DFT results

formula & case & functional & remark & result \\
\hline
hydroxylated monoclinic HfO2(-111), with 2.3 terminal OH and 2.3 bridging OH per nm² & Si atom (bonded to C and 3 Cl, and to O of the surface) of intact adsorbed Si(nPr)Cl3, coverage 0.76 per nm² & r2SCAN ΔSCF on r2SCAN+rVV10 geometries & its lab check passed, but had no case like this; at best metastable, as a reacted form is lower & Si 2p3/2 core ionization energy (relative to the vacuum level of the surface with no adsorbate, calibrated using one experimental peak) 107.99 eV \\
clean NiSi(010) (Pnma setting, b the shortest axis) & surface Si atom (bonded to 4 Ni and Si, and to Cl of the adsorbate; 0.1 Å above the adsorbate-free surface's top heavy atom) beside reacted BCl3 (split into BCl2 (on Ni and Si) and Cl (on Si)), adsorption density 0.89 nm⁻² & RPBE ΔSCF on r2SCAN+rVV10 geometries & its lab check passed, but had no case like this; the thin slab distorts; the surface is metastable, as it has a lower form; other products may be lower & Si 2p3/2 XPS peak position on a Fermi-referenced binding-energy scale calibrated with one measured line 99.85 eV; ΔE$_B$(Si 2p3/2) relative to the substrate line 0.17 eV \\
bare CoSi2(111), ending in a Si-Co-Si trilayer & surface Si atom (bonded to 3 Co and 2 Si, and to Al of the adsorbate; level with the adsorbate-free surface's top heavy atom; one of 2 alike) beside reacted AlMe2Cl (split into CH3AlCl (on Co and Si) and CH3 (on Si)), coverage 0.91 per nm² & r2SCAN ΔSCF on r2SCAN+rVV10 geometries & its lab check passed, but had no case like this; other products may be lower & Si 2p3/2 XPS peak position on a Fermi-referenced binding-energy scale calibrated with one measured line 98.66 eV; ΔE$_B$(Si 2p3/2) relative to the substrate line -0.73 eV; Si 2p3/2 BE shift from the substrate line (initial-state part only) -0.49 eV; ΔBE_final(Si 2p3/2) vs. substrate peak -0.24 eV \\
pristine TiN (100) facet & Si atom (in C3H9Si; bonded to 3 C, and to N of the surface) of the adsorbed product of the step SiMe3Cl → SiMe3* + Cl*, adsorption density 0.86 nm⁻² & PBEsol ΔSCF on r2SCAN+rVV10 geometries & its lab check passed, but had no case like this; the product may have lower forms & Si 2p3/2 XPS peak position on a Fermi-referenced binding-energy scale calibrated with one measured line 101.44 eV \\
hydroxylated α-cristobalite SiO$_2$(101) (single silanols, 4.9 OH/nm²) & surface Si atom (bonded to 4 O; 1.4 Å below the surface's top heavy atom; one of 4 alike) & r2SCAN ΔSCF on r2SCAN+rVV10 geometries & its lab check passed, but had no case like this & silicon 2p3/2 ionisation energy referred to the vacuum level and calibrated against one measured line 108.74 eV; ΔE$_B$(Si 2p3/2) relative to the substrate line 0.10 eV; Si 2p3/2 BE shift from the substrate line (initial-state part only) -0.04 eV; ΔBE_final(Si 2p3/2) vs. substrate peak 0.14 eV \\
bare β-Si3N4(10-10) & - & HSE06 ΔSCF on r2SCAN+rVV10 geometries & its lab check passed, but had no case like this & binding energy E$_b$ of the 2p3/2 level of interior silicon approximately 2 Å deep (with respect to the vacuum level, aligned to one measured peak) 107.44 eV; binding energy E$_b$ of the 1s level of interior nitrogen approximately 2 Å deep (with respect to the vacuum level, aligned to one measured peak) 403.59 eV \\
bare (100)-oriented silicon surface with asymmetric dimers in a primitive (2×2) pattern & Si atom (bonded to O and 3 C) of intact adsorbed SiMe3(OMe), adsorption density 0.85 nm⁻² & PBEsol ΔSCF on r2SCAN+rVV10 geometries & its lab check passed, but had no case like this; at best metastable, as a reacted form is lower & Si 2p3/2 core ionization energy (relative to the vacuum level of the surface with no adsorbate, calibrated using one experimental peak) 106.94 eV; ΔE$_B$(Si 2p3/2) relative to the substrate line 2.60 eV \\
bare (100)-oriented germanium surface with asymmetric dimers in a primitive (2×2) pattern & Si atom (in H8NSi3; bonded to 2 H and N, and to Ge of the surface) of reacted trisilylamine (split into H8NSi3 (on Ge) and H (on Ge)), adsorption density 0.78 nm⁻² & r2SCAN ΔSCF on r2SCAN+rVV10 geometries & its lab check passed, but had no case like this; other products may be lower & Si 2p3/2 core ionization energy (relative to the vacuum level of the surface with no adsorbate, calibrated using one experimental peak) 105.63 eV \\
bare Ru(0001) & Si atom (in C4H10NSi; bonded to H and N, and to 3 Ru of the surface) of reacted SiH3(NEt2) (split into C4H10NSi (on Ru) and 3 × H (on Ru)), coverage 0.99 per nm² & RPBE ΔSCF on r2SCAN+rVV10 geometries & its lab check passed, but had no case like this; other products may be lower & Si 2p3/2 XPS peak position on a Fermi-referenced binding-energy scale calibrated with one measured line 99.36 eV \\
hydroxyl-covered monoclinic ZrO$_2$(-111) with a bridging OH density of 4.5 × 10¹⁴ cm⁻² & Si atom (bonded to 3 C and Cl) of intact adsorbed SiMe3Cl, adsorption density 0.75 nm⁻² & PBEsol ΔSCF on r2SCAN+rVV10 geometries & its lab check passed, but had no case like this; at best metastable, as a reacted form is lower & Si 2p3/2 core ionization energy (relative to the vacuum level of the surface with no adsorbate, calibrated using one experimental peak) 106.35 eV \\
bare Mo(110) & Si atom (bonded to 3 Cl and Si; one of 2 alike) of intact adsorbed Si2Cl6, coverage 0.89 per nm² & r2SCAN ΔSCF on r2SCAN+rVV10 geometries & its lab check passed, but had no case like this; at best metastable, as a reacted form is lower & Si 2p3/2 XPS peak position on a Fermi-referenced binding-energy scale calibrated with one measured line 102.59 eV \\
pristine RuAl (110) facet & Si atom (in F3Si; bonded to 3 F, and to Ru of the surface) of reacted SiF4 (split into F3Si (on Ru) and F (on Al and Ru)), adsorption density 1.00 nm⁻² & PBEsol ΔSCF on r2SCAN+rVV10 geometries & its lab check passed, but had no case like this; other products may be lower & Si 2p3/2 XPS peak position on a Fermi-referenced binding-energy scale calibrated with one measured line 101.28 eV \\